DFT results

Formula, Space group, Case, Functional, Remark, Result, experiment
HfZrSn2O8, Pmm2, -, GGA-PBEsol, doubtful: two programs disagree under PBEsol, hole effective mass (harmonic mean over directions) 4.514 m_0, -
ordered AlP0.6Sb0.4, R3m, "(11-20) surface plane, slab thickness = 4.1 Å", GGA-PBE, -, calculated band-gap energy 1.9 eV, -
GeSb2Se2Te2, R-3m, "P substituting for Se, 1 in 8", optB88-vdW, -, electronic density of states near the Fermi level (within about 0.4 eV) 0.311 states/eV per atom, -
Mg4Si3GeN8, P1, -, PET-OMat-S (machine-learned potential), -, polycrystalline shear wave velocity 5.453 km/s; Debye temperature from elastic constants 806.1 K, -
CaMg2Bi2, P-3m1, "(0001) surface plane, slab thickness = 22.8 Å", r²SCAN, doubtful: it includes the strain energy of another functional's geometry, E_surf 0.5 J/m2, -
hcp Cu, P63/mmc, "(10-11) surface plane, slab thickness = 9.8 Å", GGA-PBEsol, -, electronic density of states near the Fermi level (within about 0.2 eV) 0.331 states/eV per atom, -
TiTaSi2, Immm, "(100) surface plane, slab thickness = 7.1 Å", LDA, doubtful, electronic density of states near the Fermi level (within about 0.2 eV) 0.694 states/eV per atom, -
CrBr3, -, sheet, SevenNet-l3i5 (machine-learned potential), -, ΔHf -0.9 eV per atom, -
Ni3In2Sb2, -, "film, in (001) orientation,, ~10 Å thick, indexed on the ordered crystal's axes, outermost Ni replaced by Pd", GGA-PBE, -, average nearest-neighbor distance ⟨dNN⟩ 2.635 angstrom; thickness t measured between outermost atomic centres 8.523 angstrom; distance from a substituted site to the nearest host atom in the film 2.683 angstrom, -
CuAl3, P4/mmm, "In substituting for Al (next to 12 Al), 1 in 24", LDA, doubtful: it includes the strain energy of another functional's geometry, energy of substitution 0.7 eV, -
Ta3VO10, Amm2, "nitrogen replacing oxygen (N(O)) (site 2 of 6), 10% N-doped", r²SCAN, -, M_tot per cell 1 μB; largest local spin magnetic moment μ_spin 0.289 μB, -
anti-CdI2-type Ta2C, -, -, GGA-PBEsol, -, ΔHf -0.7 eV per atom, formation enthalpy = -48.5 kcal/mol (298 K)
ordered ZrS1.5Se0.5, -, 2D sheet, GGA-PBEsol, -, electron affinity (EA) 5.4 eV, -
fluorite CdF2, Fm-3m, "(110) surface plane, slab thickness = 21.0 Å", PBE0@PBE, -, ionization potential 9.4 eV, "CdF2 (Fm-3m): ionisation energy = 11.7 eV (photoemission threshold, UPS)"
VSn2S6, C2/m, "2D sheet, number of layers: 1", PBE+D3(BJ), -, cleavage energy Ecl 0.4 J/m2, -
ScAlAs2, R-3m, -, GGA-PBE, -, lattice constant a 3.806 angstrom; unit cell dimension c 18.84 angstrom; mass per unit volume 4.675 g cm⁻³; average nearest-neighbor distance ⟨dNN⟩ 2.672 angstrom; minimum nearest-neighbour distance 2.642 angstrom, -
ordered Mg0.75Zn0.25O, Pm-3m, -, rigid-ion Morse (force field), -, bulk modulus K 173 GPa, -
CuAgGa2Se4, I-4, "Pd substituting for Cu, 1 in 4", optB86b-vdW, doubtful: it includes the strain energy of another functional's geometry, energy of substitution 0.9 eV, -
TiCoBi, F-43m, "(110) surface, 8.4 Å film", LDA, -, calculated band-gap energy 0.3 eV, -
Ba2CuO2Cl, R-3m, "Pd substituting for Cu, 1 in 4", MACE-MPA-0 (machine-learned potential), -, energy of substitution 1.2 eV, -
CoZn3O4, Pm, "B substituting for Zn (site 3 of 3), 1 in 12", GGA-PBE, doubtful, electronic density of states near the Fermi level (within about 0.4 eV) 0.167 states/eV per atom, -
BeZnSe2, I-42d, "(110) surface plane, slab thickness = 7.8 Å", PBEsol+D3(BJ), -, electron affinity (EA) 3.3 eV, -
ordered Ga0.2Al0.8As, Imm2, -, GGA-PBEsol, -, ΔHf -0.4 eV per atom, -
ZB InP, -, "neutral missing phosphorus atom (V(P)), supercell of 32 atoms", HSE06, -, calculated maximum bandgap in the neighbourhood of the Fermi energy 1.256 eV; calculated energy separation between the highest filled and lowest empty states 0.000 eV; M_tot per cell 1 μB; largest local spin magnetic moment μ_spin 0.023 μB, "undoped InP (sphalerite, F-43m): band gap = 1.35 eV (at Γ)"
WMoSSe3, P3m1, "indium replacing molybdenum (In(Mo)), 1/4 substitution", GGA-PBEsol, doubtful, M_tot per cell 0.000 μB; largest local spin magnetic moment μ_spin 0.000 μB, -
Fe3ZnC, Pm-3m, -, MACE-MPA-0 (machine-learned potential), -, volume 11 A^3/atom, -
In2GaN3, P3m1, -, HSE06, -, calculated maximum bandgap in the neighbourhood of the Fermi energy 0.959 eV; calculated energy separation between the highest filled and lowest empty states 0.959 eV, -
NiCuAl, I4mm, "(110) surface, 6.2 Å film", GGA-PBEsol, -, vacuum work function 4.8 eV, -
Sc2GaAl3N6, C2/m, -, GGA-PBE, -, minimum nearest-neighbour distance 2.046 angstrom, -
HfSnS4, C2/m, "2D sheet, 2-layer slab", PBE+D3(BJ), -, average nearest-neighbor distance ⟨dNN⟩ 2.549 angstrom; thickness t measured between outermost atomic centres 8.788 angstrom; mean interlayer d-spacing 5.845 angstrom, -
4H-Ge, -, "(0001) surface plane, film thickness: 13.3 Å, termination: H", PW91, -, ionization potential 4.4 eV, -
GeSi2N4, P21/m, "(010) surface plane, slab thickness = 7.4 Å", PBE+D3(BJ), doubtful: it includes the strain energy of another functional's geometry, E_surf 2.7 J/m2, -